Computed values

With MACE-MPA-0+D3(BJ) (machine-learned potential), we obtain for Cu2AlGaO4 (R-3m) a bulk modulus B of 162 GPa.

Calculations on TiNbSe4 (Cmmm) with GFN1-xTB (tight binding) yield a lowest zone-center optical phonon frequency (negative if imaginary) of -29.79 cm⁻¹.